BN [F-43m], Mg on B's site, charge +1, spin 1, about C3v symmetry, nucleus: Mg with 4 N at 1.82 to 1.85 Å, part of the defect, 1.85 Å from the atom with the most spin by HSE (remark: probably depends on the cell's size; the isotropic part lacks core polarization) -> principal ²⁵Mg hyperfine value (smallest in size) 9.36 MHz, principal ²⁵Mg hyperfine value (middle in size) 9.36 MHz, principal ²⁵Mg hyperfine value (largest in size) 14.4 MHz